{"compound": "copper indium sulfide (CuInS₂)", "space_group": "R3m, no. 160", "system": "neutral v_S center (next to 3 Cu and 1 In), 28-atom cell, from the pure elements", "method": "PBEsol", "defect formation energy [eV]": 1.18}
{"compound": "Sc₂Mg₃SiO₈", "space_group": "Cm, no. 8", "system": "neutral Mg_Sc center (site 1 of 2), 28-atom cell, from the pure elements", "method": "PBEsol", "defect formation energy [eV]": 4.90}
{"compound": "Cs₂SeF₂Cl₄", "space_group": "I4/mmm, no. 139", "system": "neutral v_Se center, 36-atom cell, from the pure elements", "method": "HSE06", "remark": "doubtful: it includes the strain energy of another functional's geometry", "defect formation energy [eV]": 8.49}
{"compound": "Ga₆Ni₄Ba", "space_group": "P6̄m2, no. 187", "system": "neutral Ba_Ga center (11-fold site), 33-atom cell, from the pure elements", "method": "PBEsol", "defect formation energy [eV]": 2.61}